Hf₅S₃Se₅Te₂ [P3m1], neutral sulfur on the selenium site (site 5 of 5), relative to the pure elements, supercell of 45 atoms / PET-MAD-S 1.6 (machine-learned potential) (remark: doubtful: it includes the strain energy of another functional's geometry) / formation energy -0.45 eV
Zr₂InS₄ [P2/m], neutral zirconium vacancy defect (site 1 of 2), relative to the pure elements, supercell of 28 atoms / r2SCAN meta-GGA / formation energy 3.53 eV
GeSi₅ [R3], neutral silicon on the germanium site (site 1 of 2), 48-atom cell, Si-rich growth conditions / DFT-LDA (remark: doubtful: it includes the strain energy of another functional's geometry) / formation energy 0.10 eV
BaPdP [P-6m2], neutral Ba-on-Pd antisite, 24-atom cell, from the pure elements / r2SCAN meta-GGA / formation energy 2.03 eV